First-principles data

Q: What does r²SCAN give for AuCs2As (space group Cmcm) (under 6 GPa pressure)?
A: The volume per atom is 30 A^3/atom.

Task: estimate the HSE result for BiBa4TeSBr (space group I-4m2).
Answer: volume per atom 41 A^3/atom

Task: estimate the vdW-DF3-opt2 result for Ti2V2W3 (space group R-3m).
Answer: volume per atom 15 A^3/atom

Q: What does r²SCAN give for Ta4MoW (space group Cmmm)?
A: The volume per atom is 17 A^3/atom.

Q: What does GGA-PBEsol give for Sc2SiTe (space group R-3m) ((10-10) in-plane biaxial strain of +2%)?
A: The volume per atom is 23 A^3/atom.

Q: What does GGA-PBEsol give for HgCu2SiS4 (space group Pc)?
A: The volume per atom is 19 A^3/atom.

Task: estimate the PET-MAD-S 1.6 (machine-learned potential) result for CsRbHfBr4I2 (space group Cm).
Answer: volume per atom 38 A^3/atom

Q: What does MS-PBEl give for Li3Ba (space group Pmmm)?
A: The volume per atom is 32 A^3/atom.